CdSSe (25% Se)–CdS heterointerface, strained to CdS (001) by HSE06 with spin–orbit coupling => conduction band offset (CdS relative to CdS0.75Se0.25) 0.0412 eV, valence band offset (CdS0.75Se0.25 relative to CdS) 0.227 eV, calculated E_g(CdS0.75Se0.25) 1.84 eV, calculated E_g(CdS) 2.11 eV
FePt(001)/Ba2PdF6(100) by r2SCAN+rVV10 => minimum atom–atom distance between film and substrate 1.91 Å, interface dipole Δ -0.863 eV
Co2MnSi(110)/ErMg(110), fit 3 by r2SCAN+rVV10 => ideal work of separation (W_sep) 3.25 J/m^2, minimum atom–atom distance between film and substrate 2.62 Å, work function of Co2MnSi minus that of ErMg 0.958 eV
AlGeTe3 in R-3 by r2SCAN+rVV10 => E_form -0.3 eV per atom
Ir in the Ag matrix (T = 550 K) by r2SCAN meta-GGA => ΔG_seg at grain boundaries 0.00100 eV, lowest site segregation energy ΔE_seg -0.012 eV, solute-induced volume change ΔV per solute atom -4.50 Å3
Pm-3m HoHg(100) on I41/amd BaCu2O2(001) by r2SCAN+rVV10 => minimum atom–atom distance between film and substrate 2.07 Å, interface dipole Δ 0.749 eV
ZrS3(001)/TiO2(110) (P42/mnm) by r2SCAN+rVV10 => ideal work of separation (W_sep) 0.258 J/m^2, minimum atom–atom distance between film and substrate 2.90 Å, interface dipole Δ 0.0438 eV
BeIr/a-SiO2 by r2SCAN with HSE06 band edges (remark: a learned potential made the glass; doubtful) => Schottky barrier Φ_p 4.92 eV
SrCaGe(100) on Ba5Ta4O15(0001) by r2SCAN+rVV10 with HSE06 band edges => valence band offset (SrCaGe relative to Ba5Ta4O15) 4.12 eV, conduction band offset (SrCaGe relative to Ba5Ta4O15) 0.624 eV
Sr5Ge3 in contact with Ge(001) by r2SCAN with HSE06 band edges => Schottky barrier Φ_n 0.517 eV, Schottky barrier Φ_p 0.135 eV
Ti5Si4(001) contact on KH(110) by r2SCAN+rVV10 with HSE06 band edges (remark: this method failed a lab check: a barrier's change between two metals on one substrate) => Schottky barrier Φ_n 1.05 eV, Schottky barrier Φ_p 3.46 eV
Ta2C(0001)/CaMg2N2(0001), fit 2 by r2SCAN+rVV10 (remark: this method failed a lab check: work of separation) => ideal work of separation (W_sep) 1.59 J/m^2